DFT results

According to r2SCAN, hexagonal BN [No. 186] (wurtzite structure, in shear on (0001) along [2-1-10], other stresses relaxed) has a τ$_{true}$(γ = 21%) of 63.2 GPa, a τ$_{true}$(γ = 24.5%) of 69.6 GPa, a τ$_{true}$(γ = 28%) of 73.6 GPa and a τ$_{true}$(γ = 28.4%) of 73.6 GPa.
At the rev-vdW-DF2 level, trigonal SnS$_2$ [No. 164] (1T polytype, in shear on (0001) along [1-100], other stresses relaxed) (remark: the indices depend on the axes' setting, which may be turned 180° about c from the usual one) shows a τ$_{true}$(γ = 1.4%) of 0.13 GPa, a τ$_{true}$(γ = 3.5%) of 0.28 GPa, a τ$_{true}$(γ = 7%) of 0.42 GPa, a τ$_{true}$(γ = 8.8%) of 0.43 GPa, a τ$_{true}$(γ = 10.5%) of 0.43 GPa and a τ$_{true}$(γ = 14%) of 0.31 GPa.
At the r2SCAN level, cubic KTaO$_3$ [No. 221] (cubic perovskite structure, in shear on (001) along [110], other stresses relaxed) (remark: past the first instability in r2SCAN) shows a τ$_{true}$(γ = 49%) of 37.2 GPa.
At the RPBE level, NiSi2 [Fm-3m] (fluorite-type structure, in shear on (001) along [110], other stresses relaxed) shows a τ$_{true}$(γ = 21%) of 11.0 GPa, a τ$_{true}$(γ = 24.5%) of 12.6 GPa and a τ$_{true}$(γ = 28%) of 13.9 GPa.
According to RPBE, hexagonal MoSi$_2$ [No. 180] (C40 structure, in shear on (0001) along [-12-10], other stresses relaxed) (remark: treated as a metal, though r2SCAN gives it a small gap) has a τ$_{true}$(γ = 1.4%) of 1.94 GPa, a τ$_{true}$(γ = 3.5%) of 4.84 GPa, a τ$_{true}$(γ = 7%) of 9.58 GPa, a τ$_{true}$(γ = 10.5%) of 14.1 GPa, a τ$_{true}$(γ = 14%) of 18.1 GPa and a τ$_{true}$(γ = 17.5%) of 21.5 GPa.
According to PBEsol, cubic GaP [No. 216] (in shear on (111) along [1-10], other stresses relaxed) has a τ$_{true}$(γ = 21%) of 7.23 GPa, a τ$_{true}$(γ = 24.5%) of 7.60 GPa, a τ$_{true}$(γ = 28%) of 7.76 GPa, a τ$_{true}$(γ = 31.5%) of 7.58 GPa and a τ$_{true}$(γ = 35%) of 7.31 GPa.
According to r2SCAN+rVV10, hexagonal WS$_2$ [No. 194] (2H polytype, in shear on (10-10) along [-12-10], other stresses relaxed) has a τ$_{true}$(γ = 1.4%) of 1.38 GPa, a τ$_{true}$(γ = 3.5%) of 3.41 GPa, a τ$_{true}$(γ = 7%) of 6.59 GPa and a τ$_{true}$(γ = 10.5%) of 9.34 GPa.
According to PBEsol, orthorhombic NiAl$_3$ [No. 62] (cementite-type structure, axes c < a < b, in shear on (110) along [001], other stresses relaxed) has a τ$_{true}$(γ = 14.4%) of 8.27 GPa, a τ$_{true}$(γ = 14.9%) of 5.04 GPa, a τ$_{true}$(γ = 15.8%) of 5.23 GPa and a τ$_{true}$(γ = 17.5%) of 5.57 GPa.